DFT results

Formula	Symmetry	Method	Result
MgPd2Sb	I4/mmm, no. 139	DFT-r2SCAN	mean atomic volume 17.1 Å3/atom
KLiCe2O5(1 1 2) surface	I4/mcm, no. 140	DFT-r2SCAN	surface energy γ 0.76 J/m2